formula	symmetry	theory	result
CaPd2In	#194	r2SCAN	mean Bader charge (Ca) 1.40 e; mean Bader charge (Pd) -0.86 e; mean Bader charge (In) 0.33 e
MnZr2N3	Immm	r2SCAN	mean Bader charge (Mn) 0.90 e; mean Bader charge (Zr) 2.17 e; mean Bader charge (N) -1.75 e
Sr2Zn3F10	#12	r2SCAN	mean Bader charge (Sr) 1.76 e; mean Bader charge (Zn) 1.51 e; mean Bader charge (F) -0.80 e
Y2Rh4Cu2B	#139	r2SCAN	mean Bader charge (Y) 1.67 e; mean Bader charge (Rh) -0.77 e; mean Bader charge (Cu) -0.12 e; mean Bader charge (B) -0.03 e
MgCd2RuO6	P21/c	r2SCAN	mean Bader charge (Mg) 1.77 e; mean Bader charge (Cd) 1.36 e; mean Bader charge (Ru) 2.26 e; mean Bader charge (O) -1.13 e
Ba2TeCl2	#164	r2SCAN+rVV10	mean Bader charge (Ba) 1.53 e; mean Bader charge (Te) -1.40 e; mean Bader charge (Cl) -0.83 e
SrRu2GeN	Cmcm	r2SCAN	mean Bader charge (Sr) 1.40 e; mean Bader charge (Ru) -0.04 e; mean Bader charge (Ge) -0.13 e; mean Bader charge (N) -1.19 e
MnNi6In	P4/mmm	r2SCAN	mean Bader charge (Mn) 0.69 e; mean Bader charge (Ni) -0.20 e; mean Bader charge (In) 0.52 e
Y6PtCu5	#65	r2SCAN	mean Bader charge (Y) 1.55 e; mean Bader charge (Pt) -2.27 e; mean Bader charge (Cu) -1.41 e
Ni3P2S8	#164	r2SCAN+rVV10	mean Bader charge (Ni) 0.60 e; mean Bader charge (P) 1.67 e; mean Bader charge (S) -0.64 e
double perovskite LiLa2RuO6	-	r2SCAN	mean Bader charge (Li) 0.90 e; mean Bader charge (La) 2.17 e; mean Bader charge (Ru) 2.06 e; mean Bader charge (O) -1.22 e
Y5CSe4	#139	r2SCAN	mean Bader charge (Y) 1.73 e; mean Bader charge (C) -2.32 e; mean Bader charge (Se) -1.58 e